{"formula": "GeS2", "sg": "Pa-3", "xc": "optB88-vdW", "density of states N(E) averaged over approximately EF ± 0.4 eV [states/eV per atom]": 0.560}
{"formula": "orthorhombic Al2Zn3Ge3N8", "sg": "Cmm2", "case": "biaxially strained by +1.5% in the (001) plane", "xc": "PBEsol", "density of states N(E) averaged over approximately EF ± 0.4 eV [states/eV per atom]": 0.022, "strain energy [meV atom⁻¹]": 3.332, "average in-plane normal stress (+ tensile, − compressive) [GPa]": 3.288}
{"formula": "W5Ge3", "sg": "I4/mcm", "xc": "PBE", "density of states N(E) averaged over approximately EF ± 0.4 eV [states/eV per atom]": 0.589}
{"formula": "hexagonal WTaB4", "sg": "P-6m2", "xc": "PBE", "density of states N(E) averaged over approximately EF ± 0.4 eV [states/eV per atom]": 0.228}
{"formula": "hexagonal SnIn3Pd8", "sg": "P-6m2", "xc": "PBE", "density of states N(E) averaged over approximately EF ± 0.4 eV [states/eV per atom]": 0.399}
{"formula": "rhombohedral NbSi6C7", "sg": "R3m", "case": "biaxially strained by -1% in the (0001) plane", "xc": "PBE", "density of states N(E) averaged over approximately EF ± 0.4 eV [states/eV per atom]": 0.182, "strain energy [meV atom⁻¹]": 3.634, "average in-plane normal stress (+ tensile, − compressive) [GPa]": -5.370}
{"formula": "orthorhombic TiNb2HfO8", "sg": "Cmm2", "case": "biaxially strained by +3% in the (010) plane", "xc": "LAK", "remark": "doubtful: the average over energy may be far from the value at the Fermi level itself, and can even change the other way", "density of states N(E) averaged over approximately EF ± 0.4 eV [states/eV per atom]": 0.388}
{"formula": "HfTa2NbO8", "sg": "Imm2", "case": "+1.6% biaxial strain in the (100) plane, other dimensions held", "xc": "PBE", "density of states N(E) averaged over approximately EF ± 0.4 eV [states/eV per atom]": 0.395, "strain energy [meV atom⁻¹]": 10.55, "average in-plane normal stress (+ tensile, − compressive) [GPa]": 8.514}
{"formula": "hollandite-type Ir4KO8", "sg": "I4/m", "case": "+1% strain applied along the [001] axis", "xc": "vdW-DF2", "remark": "doubtful: the average over energy may be far from the value at the Fermi level itself, and can even change the other way", "density of states N(E) averaged over approximately EF ± 0.4 eV [states/eV per atom]": 0.547}
{"formula": "MgIr6Ga6", "sg": "P6/mmm", "xc": "LDA", "density of states N(E) averaged over approximately EF ± 0.4 eV [states/eV per atom]": 0.618}
{"formula": "monoclinic Co2Al2WTi", "sg": "Pm", "xc": "r2SCAN+rVV10", "density of states N(E) averaged over approximately EF ± 0.4 eV [states/eV per atom]": 0.990}
{"formula": "orthorhombic Fe7Cr5Y", "sg": "Imm2", "case": "+2% biaxial strain in (001), no Poisson relaxation", "xc": "rSCAN", "remark": "doubtful", "density of states N(E) averaged over approximately EF ± 0.4 eV [states/eV per atom]": 0.813, "electron spin polarization in an energy window around EF [%]": -0.55, "maximum site-projected spin moment [Bohr magnetons]": 2.627}
{"formula": "trigonal Mo2SnWTe8", "sg": "P3m1", "xc": "LDA", "density of states N(E) averaged over approximately EF ± 0.4 eV [states/eV per atom]": 0.243}
{"formula": "monoclinic Pt3TiSSe7", "sg": "Pm", "case": "under 4 GPa pressure", "xc": "LDA", "remark": "doubtful", "density of states N(E) averaged over approximately EF ± 0.4 eV [states/eV per atom]": 0.272}
{"formula": "tetragonal MoW3Ge3Si5", "sg": "P4mm", "xc": "r²SCAN", "density of states N(E) averaged over approximately EF ± 0.4 eV [states/eV per atom]": 0.127}
{"formula": "trigonal Mo3TiSe4Te4", "sg": "P3m1", "xc": "PBE", "density of states N(E) averaged over approximately EF ± 0.4 eV [states/eV per atom]": 0.327}